DFT results

| Crystal | System | Method | Remark | Result |
|---|---|---|---|---|
| amorphous Al2O3 at 7.2 OH·nm⁻² bearing the O-Co(CO)2* species left when CoCp(CO)2 reacts with O-H* and gives off C5H6 | reaction Co(CO)2* + H2 → CoH(CO)2* + H* (with that H on an atom that held the fragment), 1.11 nm² cell, gas at 10 Pa | transition-state theory on rev-vdW-DF2//r2SCAN+rVV10 | not checked against measurements; one patch of a glass that a learned potential made; the product can fall back, so it assumes a further step that takes 1 s; the slab has a lower form; with estimated vibrations | log10 of the net rate per site in s⁻¹ at 150 °C, for this reaction in the absence of competing ones -16.5; log10 of the net rate per site in s⁻¹ at 250 °C, for this reaction in the absence of competing ones -15.6; log10 of the net rate per site in s⁻¹ at 350 °C, for this reaction in the absence of competing ones -15.0; log10 of the net rate per site in s⁻¹ at 450 °C, for this reaction in the absence of competing ones -14.6 |
| bare W(110) slab | reaction WOCl4 → WOCl3* + Cl* at a full inhibitor layer of butanethiol (bound by BuSH → C4H9S* + ½ H2; 6.1 per nm²), 1.48 nm² cell, gas at 10 Pa | transition-state theory on r2SCAN+rVV10 | not checked against measurements; from a constrained structure, not a true saddle; the adsorbed precursor is ionized, so this holds only at about one per cell; the inhibitors move aside, over an unknown barrier; the top may be a constrained point on the way into the layer; the top of the way in, as none of the reaction's own was located; with estimated vibrations | log10 of the net rate per site in s⁻¹ at 250 °C, for this reaction in the absence of competing ones -20.9; log10 of the net rate per site in s⁻¹ at 400 °C, for this reaction in the absence of competing ones -16.4; log10 of the net rate per site in s⁻¹ at 550 °C, for this reaction in the absence of competing ones -13.5 |
| methylated a-SiO2 representing SiOCH, with surface densities of 2.8 nm⁻² for Si-CH3 and 1.4 nm⁻² for OH | reaction OH* + PhPO3H2 → C6H6O3P* + H2O (PhPO3H2 = phenylphosphonic acid), 1.45 nm² cell, gas at 10 Pa | transition-state theory on HSE06-D3(BJ)//r2SCAN+rVV10 | r2SCAN+rVV10 missed its lab check on sticking probabilities; a higher saddle may lie on the way; one patch of a glass that a learned potential made; the slab may have a lower form | log10 of the net rate per site in s⁻¹ at 150 °C, for this reaction in the absence of competing ones -0.5; log10 of the net rate per site in s⁻¹ at 250 °C, for this reaction in the absence of competing ones 1.0; log10 of the net rate per site in s⁻¹ at 350 °C, for this reaction in the absence of competing ones 0.4; log10 of the net rate per site in s⁻¹ at 450 °C, for this reaction in the absence of competing ones 0.0 |
| bare Rh(111) slab | reaction Ru(EtCp)2 → C14H17Ru* + H* (by C-H scission; Ru(EtCp)2 = bis(ethylcyclopentadienyl)ruthenium), 0.99 nm² cell, gas at 10 Pa | transition-state theory on r2SCAN+rVV10 | this method missed its lab check on sticking probabilities; a higher saddle may lie on the way; assumes that the H is carried off; crowded by its periodic images; r2SCAN+rVV10's magnetism here may be an artefact; the adsorbed molecule has a nearly broken bond; with estimated vibrations | log10 of the net rate per site in s⁻¹ at 150 °C, for this reaction in the absence of competing ones 3.9; log10 of the net rate per site in s⁻¹ at 250 °C, for this reaction in the absence of competing ones 4.1; log10 of the net rate per site in s⁻¹ at 350 °C, for this reaction in the absence of competing ones 4.1; log10 of the net rate per site in s⁻¹ at 450 °C, for this reaction in the absence of competing ones 4.1 |
| Si0.5Ge0.5(100) with Si–Ge dimers each carrying OH on the Si and H on the Ge, the OH alternating sides along the row | reaction Ge-H* + Ru(EtCp)2 → Ge-Ru(EtCp)* + EtCpH (Ru(EtCp)2 = bis(ethylcyclopentadienyl)ruthenium), 1.22 nm² cell, gas at 10 Pa | transition-state theory on r2SCAN+rVV10 | this method missed its lab check on sticking probabilities; a lower path may exist; crowded by its periodic images; one random arrangement of the alloy | log10 of the net rate per site in s⁻¹ at 150 °C, for this reaction in the absence of competing ones -15.6; log10 of the net rate per site in s⁻¹ at 250 °C, for this reaction in the absence of competing ones -12.8; log10 of the net rate per site in s⁻¹ at 350 °C, for this reaction in the absence of competing ones -10.9; log10 of the net rate per site in s⁻¹ at 450 °C, for this reaction in the absence of competing ones -9.4 |
| bare Cu(111) slab | reaction HfCp(OMe)3 → Hf(C5H5)(OMe)2* + OMe* (HfCp(OMe)3 = (cyclopentadienyl)trimethoxohafnium) at a full inhibitor layer of acetylacetone (enol) (bound by Hacac → C5H7O2* + ½ H2; 2.7 per nm²), less one molecule per cell,, 1.48 nm² cell, gas at 10 Pa | transition-state theory on optB88-vdW//r2SCAN+rVV10 | not checked against measurements; a lower path may exist; the inhibitors move aside, over an unknown barrier; the product can fall back, so it assumes a further step that takes 1 s; with estimated vibrations | log10 of the net rate per site in s⁻¹ at 150 °C, for this reaction in the absence of competing ones -14.9; log10 of the net rate per site in s⁻¹ at 250 °C, for this reaction in the absence of competing ones -15.2; log10 of the net rate per site in s⁻¹ at 350 °C, for this reaction in the absence of competing ones -15.4 |
| hydroxyl-covered (-111) face of monoclinic-phase HfO2 with 2.3 singly coordinated and 2.3 bridging OH species per nm² | reaction O-H* + HfCp(NMe2)3 → O-Hf(NMe2)3* + CpH (HfCp(NMe2)3 = (cyclopentadienyl)tris(dimethylamido)hafnium), 1.31 nm² cell, gas at 10 Pa | transition-state theory on r2SCAN+rVV10 | this method missed its lab check on sticking probabilities; a lower path may exist; with estimated vibrations | log10 of the net rate per site in s⁻¹ at 150 °C, for this reaction in the absence of competing ones 2.2; log10 of the net rate per site in s⁻¹ at 250 °C, for this reaction in the absence of competing ones 1.0; log10 of the net rate per site in s⁻¹ at 350 °C, for this reaction in the absence of competing ones 0.1; log10 of the net rate per site in s⁻¹ at 450 °C, for this reaction in the absence of competing ones -0.4 |
| 4H-SiC(0001) with 1 ML of H (one atop each surface Si) | reaction Mo(PhEt)2 → Mo(PhEt)* + PhEt (Mo(PhEt)2 = bis(ethylbenzene)molybdenum), 0.98 nm² cell, gas at 10 Pa | transition-state theory on optB88-vdW//r2SCAN+rVV10 | r2SCAN+rVV10 missed its lab check on sticking probabilities; a lower path may exist; a structure isn't fully relaxed; crowded by its periodic images; on the hexagonally stacked one of this polytype's two terraces | log10 of the net rate per site in s⁻¹ at 150 °C, for this reaction in the absence of competing ones -15.1; log10 of the net rate per site in s⁻¹ at 250 °C, for this reaction in the absence of competing ones -12.4; log10 of the net rate per site in s⁻¹ at 350 °C, for this reaction in the absence of competing ones -10.5; log10 of the net rate per site in s⁻¹ at 450 °C, for this reaction in the absence of competing ones -9.1 |
| amorphous MoO3 slab with a surface OH density of 4.1 per nm², modeling the native oxide on molybdenum | reaction O-H* + Ru(EtCp)2 → O-Ru(EtCp)* + EtCpH (Ru(EtCp)2 = bis(ethylcyclopentadienyl)ruthenium) at a full inhibitor layer of butanethiol (bound by BuSH + OH* → C4H9S* + H2O; 4.1 per nm²), less one molecule per cell,, 1.46 nm² cell, gas at 10 Pa | transition-state theory on HSE06-D3(BJ)//r2SCAN+rVV10 | not checked against measurements; a spectator ligand has slipped on or left its metal; from a constrained structure, not a true saddle; its electronic state is in doubt; one patch of a glass that a learned potential made; other bonds change too; with estimated vibrations | log10 of the net rate per site in s⁻¹ at 150 °C, for this reaction in the absence of competing ones -18.2; log10 of the net rate per site in s⁻¹ at 250 °C, for this reaction in the absence of competing ones -15.0; log10 of the net rate per site in s⁻¹ at 350 °C, for this reaction in the absence of competing ones -12.7 |
| hydroxylated monoclinic ZrO2(-111), with 4.5 bridging OH per nm², carrying the product of O-H* + MoO2Br2 → O-MoO2Br* + HBr | reaction MoO2Br* + H2 → (MoO2Br·H2)* (with its H-H bond parted), 1.33 nm² cell, gas at 10 Pa | transition-state theory on ωB97M-V//r2SCAN+rVV10 | not checked against measurements; a structure isn't fully relaxed; the product can fall back, so it assumes a further step that takes 1 s; with estimated vibrations | log10 of the net rate per site in s⁻¹ at 150 °C, for this reaction in the absence of competing ones -18.2; log10 of the net rate per site in s⁻¹ at 250 °C, for this reaction in the absence of competing ones -14.3; log10 of the net rate per site in s⁻¹ at 350 °C, for this reaction in the absence of competing ones -11.6; log10 of the net rate per site in s⁻¹ at 450 °C, for this reaction in the absence of competing ones -9.7 |
| amorphous Si3N4 with 4.3 NH2 and 4.3 NH per nm² | reaction [C8H17O3P]H* + HfCp(NMe2)3 → [C8H17O3P]Hf(C5H5)(NMe2)2* + HNMe2 (HfCp(NMe2)3 = (cyclopentadienyl)tris(dimethylamido)hafnium) at a full inhibitor layer of octylphosphonic acid (bound by OctPO3H2 + NH2* → PC8H18O3* + NH3; 4.3 per nm²), less one molecule per cell,, 1.16 nm² cell, gas at 10 Pa | transition-state theory on optB88-vdW//r2SCAN+rVV10 | not checked against measurements; its edge-sharing tetrahedra may be unusually reactive; one patch of a glass that a learned potential made; the reference layer relaxed to a lower form; the slab has a lower form; with estimated vibrations | log10 of the net rate per site in s⁻¹ at 150 °C, for this reaction in the absence of competing ones -16.7; log10 of the net rate per site in s⁻¹ at 250 °C, for this reaction in the absence of competing ones -14.7; log10 of the net rate per site in s⁻¹ at 350 °C, for this reaction in the absence of competing ones -13.3 |
| bare Mo(110) slab | reaction C4H10N* + H2 → BuNH2 + H* at a full inhibitor layer of butylamine (bound by BuNH2 → C4H10N* + ½ H2; 5.9 per nm²), 1.54 nm² cell, gas at 10 Pa | transition-state theory on rev-vdW-DF2//r2SCAN+rVV10 | r2SCAN+rVV10 missed its lab check on layers' densities and losses; a barrierless path may exist; a higher saddle may lie on the way; the loss may only thin the layer | log10 of the net rate per site in s⁻¹ at 150 °C, for this reaction in the absence of competing ones -6.6; log10 of the net rate per site in s⁻¹ at 250 °C, for this reaction in the absence of competing ones -2.0; log10 of the net rate per site in s⁻¹ at 350 °C, for this reaction in the absence of competing ones 0.0; log10 of the net rate per site in s⁻¹ at 450 °C, for this reaction in the absence of competing ones 0.5 |
| Si(100)-(2×1), with one H on each dimer atom, carrying the product of Ru(dmbd)(CO)3 → Ru(dmbd)(CO)2* + CO | reaction Ru(dmbd)(CO)2* + H2 → Ru(dmbd)(CO)(H2)* + CO, 1.18 nm² cell, gas at 10 Pa | transition-state theory on rev-vdW-DF2//r2SCAN+rVV10 | not checked against measurements; other bonds change too | log10 of the net rate per site in s⁻¹ at 150 °C, for this reaction in the absence of competing ones -18.7; log10 of the net rate per site in s⁻¹ at 250 °C, for this reaction in the absence of competing ones -14.3; log10 of the net rate per site in s⁻¹ at 350 °C, for this reaction in the absence of competing ones -11.3; log10 of the net rate per site in s⁻¹ at 450 °C, for this reaction in the absence of competing ones -9.1 |
| hydroxylated hexagonal La2O3(0001), with 10.0 OH per nm² | reaction MoO2Cl2 → MoO2Cl* + Cl* at a full inhibitor layer of aniline (bound by aniline + OH* → C6H6N* + H2O; 3.3 per nm²), 1.20 nm² cell, gas at 10 Pa | transition-state theory on r2SCAN+rVV10 | not checked against measurements; from a constrained structure, not a true saddle; other bonds change too; the constraint may raise the top; the product can fall back, so it assumes a further step that takes 1 s; the slab has a lower form; the surface has many forms, and lower ones may exist; with estimated vibrations | log10 of the net rate per site in s⁻¹ at 250 °C, for this reaction in the absence of competing ones -2.4; log10 of the net rate per site in s⁻¹ at 400 °C, for this reaction in the absence of competing ones -4.9; log10 of the net rate per site in s⁻¹ at 550 °C, for this reaction in the absence of competing ones -6.6 |
| clean (100)-oriented TiN surface | reaction RuCpEt(CO)2 → Ru(C5H5)(CO)2* + Et* (RuCpEt(CO)2 = dicarbonyl(cyclopentadienyl)(ethyl)ruthenium) at a full inhibitor layer of acetic acid (bound by AcOH → C2H3O2* + ½ H2; 5.6 per nm²), 1.78 nm² cell, gas at 10 Pa | transition-state theory on optB88-vdW//r2SCAN+rVV10 | not checked against measurements; a product has no bond to the surface, and might desorb; an unconfirmed saddle; other bonds change too; the product can fall back, so it assumes a further step that takes 1 s; with estimated vibrations | log10 of the net rate per site in s⁻¹ at 150 °C, for this reaction in the absence of competing ones -30.6; log10 of the net rate per site in s⁻¹ at 250 °C, for this reaction in the absence of competing ones -27.6; log10 of the net rate per site in s⁻¹ at 350 °C, for this reaction in the absence of competing ones -25.5 |
| bare Ru(0001) slab | reaction HfCp2Me2 → C12H15Hf* + H* (by C-H scission; HfCp2Me2 = bis(cyclopentadienyl)dimethylhafnium) at a full inhibitor layer of aniline (bound by aniline → C6H6N* + ½ H2; 1.9 per nm²), 1.57 nm² cell, gas at 10 Pa | transition-state theory on rev-vdW-DF2//r2SCAN+rVV10 | not checked against measurements; assumes that the H is carried off; with estimated vibrations | log10 of the net rate per site in s⁻¹ at 150 °C, for this reaction in the absence of competing ones 2.1; log10 of the net rate per site in s⁻¹ at 250 °C, for this reaction in the absence of competing ones 1.0; log10 of the net rate per site in s⁻¹ at 350 °C, for this reaction in the absence of competing ones 0.3 |
| bare Co(0001) slab | reaction Hf(NMe2)4 → C8H23HfN4* + H* (by C-H scission; Hf(NMe2)4 = tetrakis(dimethylamido)hafnium) at a full inhibitor layer of butanal (bound by butanal → C4H7O* + ½ H2; 6.1 per nm²), 1.47 nm² cell, gas at 10 Pa | transition-state theory on optB88-vdW//r2SCAN+rVV10 | not checked against measurements; a structure isn't fully relaxed; from a constrained structure, not a true saddle; the final products' energy is unknown; the inhibitors move aside, over an unknown barrier; with estimated vibrations | log10 of the net rate per site in s⁻¹ at 150 °C, for this reaction in the absence of competing ones -59.8; log10 of the net rate per site in s⁻¹ at 250 °C, for this reaction in the absence of competing ones -49.4; log10 of the net rate per site in s⁻¹ at 350 °C, for this reaction in the absence of competing ones -42.3 |
| amorphous TiO2 with adsorbed O-MoO2(acac)* (OH density 4.1 per nm²) from the reaction of MoO2(acac)2 with O-H* that releases acetylacetone | reaction MoO2(acac)* + H2 → MoHO(OH)(acac)*, 1.46 nm² cell, gas at 10 Pa | transition-state theory on rev-vdW-DF2//r2SCAN+rVV10 | not checked against measurements; one patch of a glass that a learned potential made; the precursor's own reaction is doubtful; the product can fall back, so it assumes a further step that takes 1 s; with estimated vibrations | log10 of the net rate per site in s⁻¹ at 150 °C, for this reaction in the absence of competing ones -21.5; log10 of the net rate per site in s⁻¹ at 250 °C, for this reaction in the absence of competing ones -19.5; log10 of the net rate per site in s⁻¹ at 350 °C, for this reaction in the absence of competing ones -18.1; log10 of the net rate per site in s⁻¹ at 450 °C, for this reaction in the absence of competing ones -17.1 |
| wurtzite-phase ZnO(0001) hydroxylated to a coverage of 5.6 bridge-bonded OH per nm² | reaction Ru(tmm)(CO)3 → Ru(tmm)(CO)2* + CO (Ru(tmm)(CO)3 = tricarbonyl(trimethylenemethane)ruthenium) at a full inhibitor layer of (dimethylamino)trimethylsilane (bound by SiMe3(NMe2) + H* → SiC3H9* + C2H7N; 2.8 per nm²), 1.44 nm² cell, gas at 10 Pa | transition-state theory on HSE06-D3(BJ)//r2SCAN+rVV10 | not checked against measurements; a structure isn't fully relaxed; from a constrained structure, not a true saddle; the final products' energy is unknown; the polar slab has an unscreened field; with estimated vibrations | log10 of the net rate per site in s⁻¹ at 150 °C, for this reaction in the absence of competing ones -37.0; log10 of the net rate per site in s⁻¹ at 250 °C, for this reaction in the absence of competing ones -30.1; log10 of the net rate per site in s⁻¹ at 350 °C, for this reaction in the absence of competing ones -25.5 |
| clean CoSi2(111) terminated by a Si-Co-Si trilayer | reaction [C6H5N]H* + Hf(NMe2)4 → [C6H5N]Hf(NMe2)3* + HNMe2 (Hf(NMe2)4 = tetrakis(dimethylamido)hafnium) at a full inhibitor layer of aniline (bound by aniline → C6H6N* + H*; 3.6 per nm²), 1.10 nm² cell, gas at 10 Pa | transition-state theory on r2SCAN+rVV10 | not checked against measurements; from a constrained structure, not a true saddle; the final products' energy is unknown; with estimated vibrations | log10 of the net rate per site in s⁻¹ at 150 °C, for this reaction in the absence of competing ones -64.1; log10 of the net rate per site in s⁻¹ at 250 °C, for this reaction in the absence of competing ones -53.4; log10 of the net rate per site in s⁻¹ at 350 °C, for this reaction in the absence of competing ones -46.1 |
| NH2/NH3-terminated AlN(0001) (75%/25% of top-layer Al sites) after N-H* + MoOCl4 → N-MoOCl3* + HCl | reaction MoOCl3* + H2 → MoHOCl2* + HCl, 1.00 nm² cell, gas at 10 Pa | transition-state theory on HSE06-D3(BJ)//r2SCAN+rVV10 | not checked against measurements; the polar slab has an unscreened field; the precursor's own reaction is doubtful | log10 of the net rate per site in s⁻¹ at 150 °C, for this reaction in the absence of competing ones -8.1; log10 of the net rate per site in s⁻¹ at 250 °C, for this reaction in the absence of competing ones -6.0 |
| amorphous WO3 with 4.1 OH per nm² (a model of tungsten's native oxide), carrying the product of O-H* + RuCpEt(CO)2 → O-Ru(C5H5)(CO)2* + C2H6 | reaction Ru(C5H5)(CO)2* + H2 → RuH(C5H5)(CO)2* + H* (with that H on an atom that held the fragment, and then RuC7H6O2 leaves to the gas), 1.46 nm² cell, gas at 10 Pa | transition-state theory on HSE06-D3(BJ)//r2SCAN+rVV10 | not checked against measurements; an upper limit; one patch of a glass that a learned potential made; the precursor's own reaction is doubtful | log10 of the net rate per site in s⁻¹ at 150 °C, for this reaction in the absence of competing ones -9.5; log10 of the net rate per site in s⁻¹ at 250 °C, for this reaction in the absence of competing ones -7.0; log10 of the net rate per site in s⁻¹ at 350 °C, for this reaction in the absence of competing ones -5.2; log10 of the net rate per site in s⁻¹ at 450 °C, for this reaction in the absence of competing ones -3.9 |
| bare Pt(111) slab | reaction Hf(NMe2)4 → C8H23HfN4* + H* (by C-H scission; Hf(NMe2)4 = tetrakis(dimethylamido)hafnium) at a full inhibitor layer of acetic acid (bound by AcOH → C2H3O2* + ½ H2; 7.2 per nm²), less one molecule per cell,, 1.67 nm² cell, gas at 10 Pa | transition-state theory on optB88-vdW//r2SCAN+rVV10 | not checked against measurements; a product has no bond to the surface, and might desorb; assumes that the H is carried off; from a constrained structure, not a true saddle; with estimated vibrations | log10 of the net rate per site in s⁻¹ at 150 °C, for this reaction in the absence of competing ones -6.4; log10 of the net rate per site in s⁻¹ at 250 °C, for this reaction in the absence of competing ones -6.2; log10 of the net rate per site in s⁻¹ at 350 °C, for this reaction in the absence of competing ones -6.2 |
| bare cubic-phase TaN(100) with a distortion | reaction Hacac → C5H8O2* (in which its C bonds to the surface's N; Hacac = acetylacetone (enol)), 1.54 nm² cell, gas at 10 Pa | transition-state theory on r2SCAN+rVV10 | this method missed its lab check on sticking probabilities; a structure isn't fully relaxed; the ideal slab's distortion is peculiar to this cell; the product can fall back, so it assumes a further step that takes 1 s; with estimated vibrations | log10 of the net rate per site in s⁻¹ at 150 °C, for this reaction in the absence of competing ones -13.0; log10 of the net rate per site in s⁻¹ at 250 °C, for this reaction in the absence of competing ones -10.6; log10 of the net rate per site in s⁻¹ at 350 °C, for this reaction in the absence of competing ones -8.9; log10 of the net rate per site in s⁻¹ at 450 °C, for this reaction in the absence of competing ones -7.7 |
| disordered RuO2 layer on Ru(0001), with 3.8 OH per nm² (a model of ruthenium's native oxide) | reaction hexyne → C6H10* (in which its C bonds to the surface's O; hexyne = 3-hexyne), 1.57 nm² cell, gas at 10 Pa | transition-state theory on rev-vdW-DF2//r2SCAN+rVV10 | this method missed its lab check on sticking probabilities; its electronic state is in doubt; one patch of a glass that a learned potential made; with estimated vibrations | log10 of the net rate per site in s⁻¹ at 150 °C, for this reaction in the absence of competing ones 0.8; log10 of the net rate per site in s⁻¹ at 250 °C, for this reaction in the absence of competing ones 0.5; log10 of the net rate per site in s⁻¹ at 350 °C, for this reaction in the absence of competing ones 0.3; log10 of the net rate per site in s⁻¹ at 450 °C, for this reaction in the absence of competing ones 0.2 |
| bare NiAl(110) | reaction [C4H9S]* + MoO2Cl2 → Cl* + [C4H9S]MoO2Cl at a full inhibitor layer of butanethiol (bound by BuSH → C4H9S* + ½ H2; 6.5 per nm²), less one molecule per cell,, 0.92 nm² cell, gas at 10 Pa | transition-state theory on optB88-vdW//r2SCAN+rVV10 | not checked against measurements; from a constrained structure, not a true saddle; the adsorbed precursor is ionized, so this holds only at about one per cell; the products lie above the transition state; the reference layer relaxed to a lower form; the top may be a constrained point on the way into the layer; with estimated vibrations | log10 of the net rate per site in s⁻¹ at 250 °C, for this reaction in the absence of competing ones 4.1; log10 of the net rate per site in s⁻¹ at 400 °C, for this reaction in the absence of competing ones 4.1; log10 of the net rate per site in s⁻¹ at 550 °C, for this reaction in the absence of competing ones 3.7 |